Computed values

Crystal  System  Method  Remark  Result
amorphous-phase LaAlO$_{3}$  reaction Al-O + NH3 → Al-NH2 + H-O of one molecule with one Al-O bond, product, representative 1.76 Å bond, attacked Al with 4 O neighbours, leaving O with 2 Al + 1 La neighbours at 120° and 134° to the bond  r2SCAN+rVV10  a learned potential made the glass; other bonds change too; the attacked bond doesn't fully break  separation between the Al under attack and the departing O 1.98 Å; Al(attacked)–N(molecule) distance 1.95 Å; internuclear distance r from the transferred H to the N of the attacking molecule 2.62 Å; d(O_leaving–H_transferred) 0.98 Å
surface obtained by adding 13.5 F atoms per nm² to pristine Si(100) with tilted dimers in p(2×2) order  one impact of a neutral 25 eV Xe atom, θ$_{i}$ = 0°, b = 0.72 Å from F at +1.0 Å and 1.81 Å from Si at −0.2 Å relative to the top, T$_{slab}$ = 0 K  r2SCAN molecular dynamics  not checked against measurements; one trajectory, not a mean  angle of emergence of the backscattered Xe from the normal 13 °; angle between the incoming and outgoing velocity vectors of the reflected xenon 167 °
H$_{3}$PO$_{4}$-assisted hydrolysis of the Si–O bond in the SiO$_{2}$ cluster model Si(OSiH$_{3}$)$_{2}$Cl-OSiH$_{3}$ in aqueous solution  associative attack at 1 molar etchant, with 3 more water molecules included explicitly  PBE0-D3(BJ)/SMD//B3LYP-D4  this method missed its lab check  Gibbs free energy of the second intermediate (adduct) relative to the separated reactants at 25 °C 44.9 kJ mol⁻¹; G$_{rel}$ of the 3rd TS (Si-O bond-breaking step, T = 25 °C, zero at isolated reactants) 59.9 kJ mol⁻¹
polar Pca2₁ HfO$_{2}$ with cation-site fractions of 12.5% Al and 6.25% W  relaxed lattice parameters and positions (zero stress), one Hf$_{26}$Al$_{4}$W$_{2}$O$_{64}$ SQS, no configurational averaging  r2SCAN+rVV10  not checked against measurements  lattice constant a 5.257 Å; lattice constant b 4.966 Å; lattice parameter c 5.013 Å